According to DFT-HSE06, the Zn-C pair (Zn$_{\mathrm{Si}}$–C$_{\mathrm{i}}$) in elemental silicon-I (charge -1, spin 1/2, about C2v symmetry, nucleus: Si with 1 Zn at 2.29 Å and 3 Si at 2.32 to 2.33 Å, 3.5 Å from the atom with the most spin, mean of 2 alike) (remark: a lower, rearranged state exists; the isotropic part lacks core polarization) has an A$_{iso}$(²⁹Si) of -57.8 MHz and a b(²⁹Si) (A∥ = a + 2b) of -4.33 MHz.
According to PBEsol on HSE06 geometries, the vacancy-vacancy pair (V$_{\mathrm{C}}$–V$_{\mathrm{Si}}$) in 4H-carborundum (4H polytype, charge 0, spin 1, on the hexagonal site of Si and the quasi-cubic site of C, about Cs symmetry, nucleus: Si with 4 C at 1.83 to 1.91 Å, 1.83 Å from the atom with the most spin, mean of 2 alike, the 3rd highest in isotropic coupling's size of 3 such) (remark: the ground state is unsure; the isotropic part lacks core polarization) has an A$_{iso}$(²⁹Si) of 5.88 MHz and a b(²⁹Si) (A∥ = a + 2b) of -0.50 MHz.